Simulation summary

r2SCAN predicts that Sn substituting for Sb in In3AlP2Sb2 (Cmm2) (1 in 8) has an a of 8.518 angstrom, a length of lattice vector b of 8.686 angstrom, a c-axis length of 6.208 angstrom, an average nearest-neighbor distance at the 4-coordinate dopant site of 2.731 angstrom and a change in cell volume per atom of 0.042 %.
HSE06 gives a (010) slab of ordered HfZr$_{0.5}$Ti$_{0.5}$N (Amm2, No. 38) (film thickness 7.5 Å) (remark: doubtful: it includes the strain energy of another functional's geometry) a specific surface energy of 2.42 J m⁻².
r2SCAN gives TiZr$_2$N$_2$ (C2/m, No. 12) a density of states N(E) averaged over approximately E$_F$ ± 0.4 eV of 0.412 states/eV per atom.
HISS+SOC gives a (110) slab of TiTl$_2$Cl$_2$Br$_4$ (C2/m, No. 12) (film thickness 11.5 Å) (remark: doubtful: it includes the strain energy of another functional's geometry) a specific surface energy of 0.03 J m⁻².